Simulation summary

Formula	Theory	Remark	Thermochemical threshold energy at 0 K [eV]
the gas-phase dissociative ionization e⁻ + As(NH2)(NHtBu)2 → As(NH2)(NHtBu)⁺ + NHtBu + 2 e⁻	B2GP-PLYP-D3(BJ)//ωB97X-D3(BJ)	not checked against measurements	8.59